First-principles data

Formula & Symmetry & Case & Method & Net moment [μB/atom] \\
\hline
MnHfSb2 & P-3m1 & - & PBEsol+SOC & 1.0 \\
RhCo4 & No. 87 & under biaxial strain of +2% in the (001) plane, other dimensions fixed & PBEsol+SOC & 1.5 \\